Calculated properties

N3S3Cl3 (P2_1/m) | r2SCAN+D4 | volume 20.6 Å³ per atom